DFT results

bare W(110), surface W atom (bonded to H and 10 W; level with the adsorbate-free surface's top heavy atom; one of 2 alike) beside reacted SiH(NMe2)3 (split into C6H18N3Si (on W) and H (on W)), coverage 0.88 per nm² by PBEsol ΔSCF on r2SCAN+rVV10 geometries (remark: its lab check passed, but had no case like this; other products may be lower) → core-level W 4f7/2 binding energy (from the Fermi level, calibrated to one measured line) 31.15 eV, core-level W 4f7/2 binding-energy shift (relative to the substrate's own line) -0.24 eV